Simulation summary

Li2CuSb (F-43m); r2SCAN meta-GGA; highest phonon frequency: 412 cm-1; highest longitudinal phonon frequency at gamma: 362 cm-1; mean phonon frequency: 206 cm-1; Debye temperature of the mean phonon frequency: 396 K; widest phonon gap: 74 cm-1; zero point energy: 38.4 meV/atom
UCr2Na2S6 (No. 12); r2SCAN meta-GGA (remark: has imaginary modes; may be too low, without LO-TO splitting); highest phonon frequency: 349 cm-1
SnMnTl2Te4 (No. 121); r²SCAN+rVV10 (remark: may be too low, without LO-TO splitting); highest phonon frequency: 204 cm-1
V3S4 (trivanadium tetrasulfide) (No. 176); r2SCAN meta-GGA (remark: may be too low, without LO-TO splitting); highest phonon frequency: 385 cm-1
Tl2SiF6 (thallium(I) hexafluorosilicate) (No. 225); r2SCAN meta-GGA; highest phonon frequency: 765 cm-1; highest longitudinal phonon frequency at gamma: 765 cm-1; mean phonon frequency: 289 cm-1; Debye temperature of the mean phonon frequency: 554 K; widest phonon gap: 156 cm-1; zero point energy: 53.7 meV/atom
In2CdGeN4 (No. 121); r2SCAN meta-GGA; highest phonon frequency: 725 cm-1; highest longitudinal phonon frequency at gamma: 713 cm-1; mean phonon frequency: 357 cm-1; Debye temperature of the mean phonon frequency: 685 K; widest phonon gap: 101 cm-1; zero point energy: 66.4 meV/atom
Ho(OH)3 (holmium(III) hydroxide) (No. 176); r2SCAN meta-GGA; highest phonon frequency: 3803 cm-1; highest longitudinal phonon frequency at gamma: 3803 cm-1; mean phonon frequency: 886 cm-1; Debye temperature of the mean phonon frequency: 1700 K; widest phonon gap: 2935 cm-1; zero point energy: 164.8 meV/atom
NiCu2SiS4 (No. 42); r2SCAN meta-GGA (remark: may be too low, without LO-TO splitting); highest phonon frequency: 497 cm-1
Cs3CrF7 (Pbam); r²SCAN+U; highest phonon frequency: 659 cm-1; highest longitudinal phonon frequency at gamma: 653 cm-1
olivine-type Mn2GeSe4; r2SCAN meta-GGA; highest phonon frequency: 303 cm-1; highest longitudinal phonon frequency at gamma: 303 cm-1; mean phonon frequency: 144 cm-1; Debye temperature of the mean phonon frequency: 277 K; widest phonon gap: 35 cm-1; zero point energy: 26.9 meV/atom
Mn2SiSe4 (No. 62); r2SCAN meta-GGA; highest phonon frequency: 455 cm-1; highest longitudinal phonon frequency at gamma: 454 cm-1; mean phonon frequency: 169 cm-1; Debye temperature of the mean phonon frequency: 325 K; widest phonon gap: 148 cm-1; zero point energy: 31.5 meV/atom
TiTa3C4 (Pm-3m); r2SCAN meta-GGA; highest phonon frequency: 720 cm-1; mean phonon frequency: 389 cm-1; Debye temperature of the mean phonon frequency: 746 K; widest phonon gap: 241 cm-1; zero point energy: 72.3 meV/atom; isochoric specific heat at 298 K: 0.227 J/(g K)
CdP2O6 (cadmium metaphosphate) (No. 15); r2SCAN meta-GGA; highest phonon frequency: 1365 cm-1; highest longitudinal phonon frequency at gamma: 1360 cm-1; mean phonon frequency: 502 cm-1; Debye temperature of the mean phonon frequency: 963 K; widest phonon gap: 107 cm-1; zero point energy: 93.4 meV/atom
Co2O3 (cobaltic oxide) (No. 61); r²SCAN+U; highest phonon frequency: 749 cm-1; highest longitudinal phonon frequency at gamma: 749 cm-1; mean phonon frequency: 488 cm-1; Debye temperature of the mean phonon frequency: 936 K; widest phonon gap: 31 cm-1; zero point energy: 90.8 meV/atom
AlScLa2S6 (No. 14); r2SCAN meta-GGA; highest phonon frequency: 410 cm-1; highest longitudinal phonon frequency at gamma: 410 cm-1; mean phonon frequency: 204 cm-1; Debye temperature of the mean phonon frequency: 392 K; widest phonon gap: 0 cm-1; zero point energy: 38.0 meV/atom
NbLi5O5 (No. 15); r2SCAN meta-GGA; highest phonon frequency: 845 cm-1; highest longitudinal phonon frequency at gamma: 845 cm-1; mean phonon frequency: 398 cm-1; Debye temperature of the mean phonon frequency: 763 K; widest phonon gap: 0 cm-1; zero point energy: 73.9 meV/atom